Computed values

SrRhPdGe<sub>2</sub> [P4/nmm] was studied in r2SCAN, where its elastic modulus c<sub>11</sub> equals 162 GPa, its elastic modulus c<sub>12</sub> equals 73.4 GPa, its elastic modulus c<sub>13</sub> equals 78.4 GPa, its elastic modulus c<sub>33</sub> equals 137 GPa, its elastic modulus c<sub>44</sub> equals 49.6 GPa and its elastic modulus c<sub>66</sub> equals 54.4 GPa.
Ag<sub>7</sub>CoF<sub>12</sub> [P-1] was studied in r2SCAN+U, where its elastic modulus c<sub>11</sub> equals 52.8 GPa, its elastic modulus c<sub>12</sub> equals 47.9 GPa, its elastic modulus c<sub>13</sub> equals 43.4 GPa, its elastic modulus c<sub>22</sub> equals 114 GPa, its elastic modulus c<sub>23</sub> equals 61.0 GPa and its elastic modulus c<sub>33</sub> equals 95.6 GPa.
Within r2SCAN, Tb<sub>5</sub>Ru<sub>19</sub>P<sub>12</sub> [P-62m] is found to have an elastic modulus c<sub>11</sub> of 345 GPa, an elastic modulus c<sub>12</sub> of 196 GPa, an elastic modulus c<sub>13</sub> of 155 GPa, an elastic modulus c<sub>33</sub> of 322 GPa and an elastic modulus c<sub>44</sub> of 124 GPa.
C<sub>11</sub>H<sub>15</sub>N<sub>5</sub>S [P-1] was studied in r2SCAN+rVV10, where its elastic modulus c<sub>24</sub> equals 1.9 GPa, its elastic modulus c<sub>25</sub> equals -0.4 GPa, its elastic modulus c<sub>26</sub> equals -0.4 GPa, its elastic modulus c<sub>34</sub> equals 0.1 GPa, its elastic modulus c<sub>35</sub> equals -1.2 GPa and its elastic modulus c<sub>36</sub> equals 0.8 GPa.
Bi<sub>3</sub>V<sub>16</sub>O<sub>32</sub> [P1] was studied in r2SCAN+U, where its elastic modulus c<sub>44</sub> equals 81.2 GPa, its elastic modulus c<sub>55</sub> equals 78.6 GPa, its elastic modulus c<sub>66</sub> equals 51.1 GPa, its elastic modulus c<sub>14</sub> equals -9.4 GPa, its elastic modulus c<sub>15</sub> equals 13.8 GPa and its elastic modulus c<sub>16</sub> equals -23.3 GPa.
Within r2SCAN+U, CoPO<sub>4</sub> [Pnma] is found to have an elastic modulus c<sub>44</sub> of 50.1 GPa, an elastic modulus c<sub>55</sub> of 55.8 GPa and an elastic modulus c<sub>66</sub> of 57.9 GPa.
Within r2SCAN+U+rVV10, CoAl2Cl8 [C2/c] is found to have an elastic modulus c<sub>46</sub> of -3.4 GPa.
La4Zr3O12 [P-1] was studied in r2SCAN, where its elastic modulus c<sub>45</sub> equals 0.7 GPa, its elastic modulus c<sub>46</sub> equals 5.9 GPa and its elastic modulus c<sub>56</sub> equals 10.0 GPa.